DFT results

Ti₂In (space group Cmcm) ((001) plane strained biaxially by -1.5%) was studied in HSEsol, where its calculated band gap Eg equals 0.00 eV.